Computed values

Within HSE06 ΔSCF on r2SCAN+rVV10 geometries, a C atom (bonded to 3 H and O; one of 3 alike) of intact adsorbed Si(nPr)(OMe)3 on dehydrated amorphous SiO2 with strained, exposed Si sites and 1.4 free OH/nm² (areal coverage of 0.69 per square nanometer) (remark: its lab check passed, but had no case like this; one small patch, and a learned potential made the glass; the surface is metastable, as it has a lower form) is found to have a core-level C 1s binding energy (from the vacuum level of the adsorbate-free surface, calibrated to one measured line) of 292.90 eV.